{"compound": "PdSn", "space_group": "Pm-3m", "method": "the RPA on formation and cohesion (on r2SCAN's orbitals)", "remark": "from white Sn", "formation energy by the RPA [eV per atom]": -0.43}
{"compound": "Al2SiTe", "space_group": "I-42d", "method": "the RPA on formation and cohesion (on r2SCAN's orbitals)", "formation energy by the RPA [eV per atom]": -0.28, "cohesive energy by the RPA [eV per atom]": 3.56}
{"compound": "ZrNbH4", "space_group": "P4/mmm", "method": "the RPA on formation and cohesion (on r2SCAN's orbitals)", "remark": "from hcp Zr", "formation energy by the RPA [eV per atom]": -0.37}
{"compound": "LiMnO4·3H2O", "space_group": "P63mc", "method": "the RPA on formation and cohesion (on r2SCAN's orbitals)", "remark": "from α-Mn", "formation energy by the RPA [eV per atom]": -1.191}
{"compound": "Rb2LiPS4", "space_group": "Fddd", "method": "the RPA on formation and cohesion (on r2SCAN's orbitals)", "formation energy by the RPA [eV per atom]": -1.19}
{"compound": "ScMn2Al5", "space_group": "I4/mmm", "method": "the RPA on formation and cohesion (on r2SCAN's orbitals)", "remark": "from α-Mn", "formation energy by the RPA [eV per atom]": -0.36}
{"compound": "Ti4AlSi7", "space_group": "I-4m2", "method": "the RPA on formation and cohesion (on r2SCAN's orbitals)", "remark": "from hcp Ti", "formation energy by the RPA [eV per atom]": -0.49}
{"compound": "Mg3InN", "space_group": "Pm-3m", "method": "the RPA on formation and cohesion (on r2SCAN's orbitals)", "remark": "from fcc In", "formation energy by the RPA [eV per atom]": -0.39}
{"compound": "MgSn2O5", "space_group": "C2/c", "method": "the RPA on formation and cohesion (on r2SCAN's orbitals)", "remark": "from white Sn", "formation energy by the RPA [eV per atom]": -2.18}
{"compound": "ZrMnAl", "space_group": "Amm2", "method": "the RPA on formation and cohesion (on r2SCAN's orbitals)", "remark": "from hcp Zr and α-Mn", "formation energy by the RPA [eV per atom]": -0.363}
{"compound": "C4H4N8", "space_group": "P21/c", "method": "the RPA on formation and cohesion (on r2SCAN's orbitals)", "formation energy by the RPA [eV per atom]": 0.43, "cohesive energy by the RPA [eV per atom]": 4.31}
{"compound": "Li2Si", "space_group": "R-3m", "method": "the RPA on formation and cohesion (on r2SCAN's orbitals)", "formation energy by the RPA [eV per atom]": -0.217, "cohesive energy by the RPA [eV per atom]": 2.66}